Task: estimate the vdW-DF2 result for MoOCl₄ adsorbate on the clean (111) surface of rhodium (adsorbed as the whole molecule, 1.01 per square nanometre) (remark: the same calculation in r2SCAN+rVV10 missed its lab check; at best metastable, as a reacted form is lower in r2SCAN+rVV10).
Answer: adsorption energy (negative if bound) -2.13 eV